Within WC, a tin dopant on an arsenic site (Sn$_{As}$) (next to 6 Zr) in As2 Ti1 Zr1 [P$\bar{6}$m2] (1 in 16) is found to have an average DOS within approximately ±0.4 eV of the Fermi level of 0.448 states/eV per atom.
The (001) surface plane of MgTa$_{2}$O$_{6}$ (magnesium tantalate) [P4$_{2}$/mnm] (9.2 Å film) was studied in PBEsol, where its mean nearest-neighbour (NN) spacing equals 1.888 Å, its film thickness measured between the outermost atomic centers equals 8.430 Å and its minimum atomic pair distance r$_{min}$ equals 1.849 Å.
Within PBEsol, In2 Ir1 (010) [Fddd] (7.5 Å film) is found to have a work function of 4.38 eV.
Within PBE, PtNiSi2 [Pmn21] is found to have an average volume per atom of 13.9 Å3/atom.
Within revPBE+D3(BJ), a sheet of CaH2O2 [P-3m1] (2 layers) is found to have an ionisation energy of 4.74 eV.
S1 Se1 Sn4 Te2 [P$\bar{1}$] was studied in MACE-MPA-0 (machine-learned potential), where its average volume per atom equals 29.5 Å3/atom.
Al1 As1 Ga2 Sb2 (100) [Imm2] (8.6 Å film) was studied in PET-OMat-S+D3(BJ) (machine-learned potential), where its surface energy γ equals 0.73 J/m².
S1 Se1 Zn2 (11$\bar{2}$0) [R3m] (7.9 Å film) was studied in r2SCAN, where its calculated band gap E$_{g}$ equals 2.61 eV.
C49 titanium disilicide [Cmcm] was studied in SCAN, where its average DOS within approximately ±0.4 eV of the Fermi level equals 0.260 states/eV per atom.
C1 Hf1 N2 Nb2 [Immm] was studied in PBEsol, where its average DOS within approximately ±0.2 eV of the Fermi level equals 0.407 states/eV per atom.
Within RPBE, an iron dopant on a silicon site (Fe$_{Si}$) in Ge1 Si1 [P$\bar{6}$m2] (1 in 18) (remark: doubtful: it includes the strain energy of another functional's geometry) is found to have an energy of substitution of 1.97 eV.
Within PET-OMAD-S (machine-learned potential), Al2 As2 Ga3 P3 [Cm] is found to have an isotropic shear modulus μ (Hill approximation) of 40.56 GPa, a Hill-averaged Young's modulus of 102.8 GPa, a frequency of the highest optical mode at Γ in the computed cell of 420.1 1/cm and a mixing enthalpy with respect to Cm Ga$_{3}$Al$_{2}$P$_{5}$ and Cm Ga$_{3}$Al$_{2}$As$_{5}$ of 8.431 meV/atom.
Within PBEsol, a neutral Li-on-Ta antisite in Li2TaNbO6 [R3] (40-atom cell, from the pure elements) is found to have an E$_{form}$ of 13.12 eV.
Within MS2, Pb2 Si1 [Imm2] is found to have an average DOS within approximately ±0.2 eV of the Fermi level of 0.189 states/eV per atom.
Zn2Sn2AsP3 [C2] was studied in r2SCAN, where its hole effective mass m$_{h}$* harmonically averaged over directions equals 0.184 m_e, its frequency of the highest optical mode at Γ in the computed cell equals 344.1 1/cm and its mixing enthalpy with respect to I$\bar{4}$2d ZnSnAs$_{2}$ and I$\bar{4}$2d ZnSnP$_{2}$ equals 2.679 meV/atom.
Within HSE06@PBE, O4 Si1 Sn1 (010) [Pc] (10.7 Å film) is found to have an ionisation energy of 9.31 eV.
Within PBEsol, the (001) surface of Ta2WSi6 [C222] (6.5 Å film) is found to have an average DOS within approximately ±0.2 eV of the Fermi level of 0.781 states/eV per atom.
Ba1 Cd1 F1 P1 (100) [P4/nmm] (8.7 Å film) was studied in PBE, where its ionisation energy equals 3.69 eV.
Sb substituting for S (site 4 of 5) in a sheet of Nb2W2MoS10 (1 in 20) was studied in r2SCAN, where its calculated widest band gap in the vicinity of the Fermi level equals 1.262 eV and its calculated occupied-unoccupied gap equals 0.000 eV.
A copper dopant on a gallium site (Cu$_{Ga}$) in Ga2 Li3 [R$\bar{3}$m] (1 in 14) was studied in PBEsol, where its cell parameter a equals 4.340 Å, its c-axis length equals 13.70 Å, its average of the 14 shortest interatomic distances from the doping site equals 2.825 Å and its relative change in volume per atom equals -0.648 %.
Within PBE+D3(BJ), a free-standing 2D crystal of Nb1 S1 Te1 [R3m] (1 layer) is found to have an average DOS within approximately ±0.2 eV of the Fermi level of 1.134 states/eV per atom.
Within MS2, B2 Rb2 S5 Se1 [P2$_{1}$] (remark: doubtful: it includes the strain energy of another functional's geometry) is found to have an enthalpy of formation of -0.82 eV/atom.
Within PBE, Cu2 Ni1 Zn1 [P4/mmm] is found to have an average DOS within approximately ±0.4 eV of the Fermi level of 0.326 states/eV per atom.
The (100) surface of B2Te5 [I4/m] (11.5 Å film) was studied in r2SCAN, where its surface energy γ equals 0.23 J/m².
Within PET-MAD-S 1.6 (machine-learned potential), a neutral N vacancy (site 1 of 4) in HfTiN2 [P2/m] (24-atom cell, from the pure elements) is found to have an E$_{form}$ of 3.10 eV.
phenacite-type germanium nitride (0001) (4.6 Å film) was studied in PBEsol+D3, where its ionisation energy equals 6.04 eV.
Within r2SCAN, a hafnium dopant on an yttrium site (Hf$_{Y}$) in N5 Sc4 Y1 [I4/mmm] (1 in 5) is found to have a cell parameter a of 3.236 Å, a c-axis length of 22.81 Å, an average of the 6 shortest interatomic distances from the doping site of 2.222 Å and a relative change in volume per atom of -1.357 %.
Ag1 Ga1 Se1 Te1 (11$\bar{2}$0) [P3m1] (3.8 Å film) was studied in PBEsol, where its mean nearest-neighbour (NN) spacing equals 2.497 Å, its film thickness measured between the outermost atomic centers equals 3.088 Å and its minimum atomic pair distance r$_{min}$ equals 2.453 Å.
The (11-20) surface of 6R-CaSi2 [R-3m] (3.9 Å film) was studied in r2SCAN (remark: doubtful: it includes the strain energy of another functional's geometry), where its surface energy γ equals 0.91 J/m².
C1 N2 Ti3 [P$\bar{3}$m1] was studied in PBE, where its lowest Γ-point phonon frequency excluding acoustic modes (imaginary reported as negative) equals 168.4 1/cm.
InCu3O2 [R-3m] was studied in PBEsol, where its lowest Γ-point phonon frequency excluding acoustic modes (imaginary reported as negative) equals 74.84 1/cm.
The (001) surface of manganese tungsten oxide (MnWO₄) [P2/c, No. 13] (d_slab = 7.5 Å) was studied in PBE, where its calculated band gap E$_{g}$ equals 0.83 eV.